Simulation summary

DFT-r2SCAN gives H GB diffusion in fcc Ir (along the Σ3(111)[1-10] STGB) (remark: this method missed its lab check) an activation energy including any defect formation (along [1-10]) of 0.29 eV, an activation energy including any defect formation (along [11-2]) of 0.29 eV, an activation energy in the easiest direction minus the bulk's of -0.01 eV and an activation energy in the easiest direction minus the bulk's, plus the segregation energy of -0.02 eV.
DFT-PBEsol gives Al diffusion along the Σ13 (320)[001] symmetric tilt grain boundary in fcc Cu (remark: the same calculation in r2SCAN missed its lab check) an activation energy including any defect formation (along [001]) of 0.99 eV, an activation energy including any defect formation (along [2-30]) of 1.61 eV, an activation energy in the easiest direction minus the bulk's of -1.00 eV and an activation energy in the easiest direction minus the bulk's, plus the segregation energy of -1.24 eV.